DFT results

amorphous GaZnO_x (Ga/Zn = 1/5), Zn atom (bonded to 4 O; to 5 O without the defect; 2.35 Å from the defect) at an O vacancy (charge 0; the missing O was bonded to 4 Zn; nearest metals Zn at 1.6 Å, Zn at 1.7 Å, Zn at 1.9 Å, Zn at 2.4 Å and Zn at 3.1 Å)
functional: r2SCAN
remark: not checked against measurements; a learned potential made the glass; with the core hole its sign may differ
initial-state Zn 1s core-level binding energy shift relative to the Zn average in the defect-free film: 0.14 eV
initial-state ΔBE(Zn 1s) vs. the same atom without the defect: 0.26 eV

amorphous GaZnO_x (Ga/Zn = 1/2), Zn atom (bonded to 4 O; 3.36 Å from the defect) at an O vacancy (charge +2; the missing O was bonded to 2 Ga and 1 Zn; nearest metals Zn at 2.8 Å, Ga at 2.9 Å, Ga at 3.0 Å, Zn at 3.0 Å and Ga at 3.3 Å)
functional: r2SCAN
remark: not checked against measurements; a learned potential made the glass; includes a lasting rearrangement of the glass; without the cell's charged background, about 0.2 eV higher per unit of positive charge; with the core hole its sign may differ
initial-state Zn 1s core-level binding energy shift relative to the Zn average in the defect-free film: -0.48 eV
initial-state ΔBE(Zn 1s) vs. the same atom without the defect: 0.07 eV